Computed values

Calculations on fluorite-type NiSi2 (anion: Si) with DFT (r2SCAN) yield a ΔE_hydrolysis (to SiH4) of -1.63 eV per H₂O.